Simulation summary

Ni4Zn5Ga (#12) was studied in DFT (r2SCAN), where its C44 equals 58.4 GPa, its C55 equals 42.3 GPa, its C66 equals 57.1 GPa, its C15 equals -8.1 GPa, its C25 equals -19.0 GPa and its C35 equals 13.9 GPa.
Mg14ZnBi (#38) was studied in DFT (r2SCAN), where its C11 equals 75.1 GPa, its C12 equals 23.7 GPa, its C13 equals 27.5 GPa, its C22 equals 67.2 GPa, its C23 equals 30.6 GPa and its C33 equals 66.0 GPa.
CaHfIr (#129) was studied in DFT (r2SCAN), where its C11 equals 114 GPa, its C12 equals 79.9 GPa, its C13 equals 56.9 GPa, its C33 equals 76.0 GPa, its C44 equals 10.7 GPa and its C66 equals 41.1 GPa.
Within DFT (r2SCAN), La2Ga4Al3 (#64) is found to have a C11 of 141 GPa, a C12 of 42.0 GPa, a C13 of 35.0 GPa, a C22 of 138 GPa, a C23 of 36.8 GPa and a C33 of 153 GPa.
Sc3NiGe3 (C2/m) was studied in DFT (r2SCAN), where its C46 equals 6.7 GPa.
C9H11NO6S (#2) was studied in r2SCAN+rVV10, where its C44 equals 12.2 GPa, its C55 equals 4.3 GPa, its C66 equals 5.8 GPa, its C14 equals -0.9 GPa, its C15 equals -0.4 GPa and its C16 equals 0.0 GPa.
Within DFT (r2SCAN), Pb2WO5 (C2/m) is found to have a C11 of 73.0 GPa, a C12 of 32.7 GPa, a C13 of 13.2 GPa, a C22 of 79.7 GPa, a C23 of 10.4 GPa and a C33 of 63.0 GPa.
Within DFT (r2SCAN), Ba5SrZn4 (#123) is found to have a C11 of 37.3 GPa, a C12 of 8.6 GPa, a C13 of 9.8 GPa, a C33 of 31.5 GPa, a C44 of 12.4 GPa and a C66 of 12.9 GPa.
Within r2SCAN+rVV10, Ga4HCl6 (#31) is found to have a C11 of 29.5 GPa, a C12 of 13.1 GPa, a C13 of 11.3 GPa, a C22 of 23.6 GPa, a C23 of 10.4 GPa and a C33 of 28.6 GPa.
Within DFT (r2SCAN), V6WMo5 (#71) is found to have a C44 of 43.4 GPa, a C55 of 117 GPa and a C66 of 42.8 GPa.
Within DFT (r2SCAN), Ca3Ni4Al7 (#12) is found to have a C44 of 64.0 GPa, a C55 of 31.1 GPa, a C66 of 49.6 GPa, a C15 of -8.6 GPa, a C25 of 5.3 GPa and a C35 of 12.9 GPa.
Within r2SCAN+rVV10, C9H7FO2S (#2) is found to have a C11 of 21.6 GPa, a C12 of 9.9 GPa, a C13 of 11.2 GPa, a C22 of 18.5 GPa, a C23 of 11.2 GPa and a C33 of 25.2 GPa.
La2RuAuN (#123) was studied in DFT (r2SCAN), where its C11 equals 163 GPa, its C12 equals 58.6 GPa, its C13 equals 65.6 GPa, its C33 equals 338 GPa, its C44 equals 24.3 GPa and its C66 equals 31.1 GPa.
Ti4N3 (#12) was studied in DFT (r2SCAN), where its C44 equals 161 GPa, its C55 equals 140 GPa, its C66 equals 126 GPa, its C15 equals 5.5 GPa, its C25 equals 10.0 GPa and its C35 equals -14.4 GPa.
C4H7BrINS2 (#9) was studied in r2SCAN+rVV10, where its C46 equals -0.6 GPa.
Within DFT (r2SCAN), MgCo2Ga2 (P4/m) is found to have a C16 of -20.1 GPa.
TlCuPO4 (C2/c) was studied in DFT (r2SCAN), where its C11 equals 44.9 GPa, its C12 equals 36.0 GPa, its C13 equals 9.0 GPa, its C22 equals 98.9 GPa, its C23 equals 28.1 GPa and its C33 equals 38.8 GPa.
Within DFT (r2SCAN), Nd2(C2O4)(HPO3)2·4H2O (#2) is found to have a C11 of 107 GPa, a C12 of 22.4 GPa, a C13 of 24.6 GPa, a C22 of 111 GPa, a C23 of 28.7 GPa and a C33 of 57.7 GPa.
Within DFT (r2SCAN), potassium germanium fluoride (K2GeF6) (#186) is found to have a C11 of 51.8 GPa, a C12 of 19.5 GPa, a C13 of 17.5 GPa, a C33 of 45.8 GPa and a C44 of 14.2 GPa.
Zr2Te3 (#148) was studied in r2SCAN+rVV10, where its C11 equals 97.9 GPa, its C12 equals 30.3 GPa, its C13 equals 41.4 GPa, its C33 equals 98.3 GPa, its C44 equals 51.8 GPa and its C14 equals 1.3 GPa.
Mg8Pd2Ag (#12) was studied in DFT (r2SCAN), where its C11 equals 98.5 GPa, its C12 equals 35.8 GPa, its C13 equals 25.8 GPa, its C22 equals 105 GPa, its C23 equals 39.0 GPa and its C33 equals 126 GPa.
Sc3Rh2IrSn3 (#189) was studied in DFT (r2SCAN), where its C11 equals 211 GPa, its C12 equals 120 GPa, its C13 equals 110 GPa, its C33 equals 128 GPa and its C44 equals 58.4 GPa.
MnPa4O10 (I4/m) was studied in DFT (r2SCAN), where its C11 equals 350 GPa, its C12 equals 137 GPa, its C13 equals 105 GPa, its C33 equals 369 GPa, its C44 equals 50.3 GPa and its C66 equals 84.8 GPa.
CoRhTiSe4 (#8) was studied in DFT (r2SCAN) (remark: elastically unstable), where its C46 equals -3.9 GPa.